First-principles data

We ran PBEsol on C₂LiNa₃O₆ (Cm, #8) and found that its calculated band-gap energy is 3.9 eV.